Simulation summary

r²SCAN predicts that CuInF5 [C2/c] has an electron effective mass of 12.00 m_e.
r²SCAN predicts that strontium nickel neptunium sulfide (SrNiNpS$_3$) [Cmcm] has a mean Bader charge (Sr) of 1.53 e, a mean Bader charge (Ni) of 0.25 e, a mean Bader charge (Np) of 1.87 e and a mean Bader charge (S) of -1.22 e.